DFT results

Compound & Case & Functional & d$_{min}$(H_ads···Al_surf), nonbonded [Å] \\
\hline
SiH2(NEt2)2 adsorbed on fluorinated α-Al2O3(0001), with 15.3 bridging F per nm² & coverage 0.73 per nm², intact & r²SCAN+rVV10 & 3.08 \\